DFT results

When GaAl6As5Sb2 (R3m) is calculated with DFT-PBEsol (remark: doubtful: the gap is so narrow that the bands may be crossed or inverted), the calculated minimum vertical band gap is 0.122 eV. When HfGe2SiO8 (P3) is calculated with HSE06@PBE, the calculated minimum vertical band gap is 5.423 eV. When NbPO5 (Cc) (constrained to the NbSbO5 lattice) is calculated with r²SCANh, the calculated minimum vertical band gap is 4.054 eV. We ran revPBE on hexagonal WO3 (P6/mmm) and found that its calculated minimum vertical band gap is 1.407 eV. As measured, WO3 (P21/c) has a smallest direct gap of 3.5 eV (direct optical gap, photoelectrochemical).